* a-SiO2 functionalized with OH at 4.1 groups/nm², C atom (in CH3In; bonded to 3 H and In) of the adsorbed product of the step O-H* + O-InMe2* → (O)2InMe* + CH4 (earlier: InMe3 binds at O-H and loses Me as CH4), coverage 0.69 per nm²: r²SCAN ΔSCF on r²SCAN+rVV10 geometries (remark: its lab check passed, but had no case like this; one small patch, and a learned potential made the glass; the surface is metastable, as it has a lower form; the product may have lower forms) core-level C 1s binding energy (from the vacuum level of the adsorbate-free surface, calibrated to one measured line) 290.49 eV